Simulation summary

* free-standing (-111) slab of monoclinic (P21/c) HfO2 with 6 cation layers, bare, doped with 1 N for O and 1 F for O per 44 Å² cell, dopants in the middle layers: one-shot HSE06 on r²SCAN+rVV10 orbitals and geometries (remark: not checked against measurements) solution energy (taking up HF and NH3 and giving off H2O) 1.660 eV per N
* free-standing (-111) slab of monoclinic (P21/c) ZrO2 with 6 cation layers, bare, doped with 2 N for O and 1 O vacancy per 44 Å² cell, dopants in the second cation layer: LDA on r²SCAN+rVV10 geometries (remark: not checked against measurements) solution energy (taking up NH3 and giving off H2O) 3.007 eV per N, change on doping in the vacuum-level step (face near the dopants minus far face) 0.26 eV
* free-standing (-111) slab of monoclinic (P21/c) Hf0.5Zr0.5O2 with 6 cation layers, Hf and Zr in alternate planes, bare, doped with 2 N for O and 1 O vacancy per 44 Å² cell, dopants in the middle layers: one-shot HSE06 on r²SCAN+rVV10 orbitals and geometries (remark: not checked against measurements) solution energy (taking up NH3 and giving off H2O) 2.990 eV per N